Simulation summary

Compound; Space group; System; Theory; Atomic volume [Å^3/atom]
Cu2InGaO4; P-3m1; -; RPBE; 13.3
MgCdZnO3; P-3m1; -1% biaxial strain in the (11-20) plane; SevenNet-l3i5 (machine-learned potential); 11.0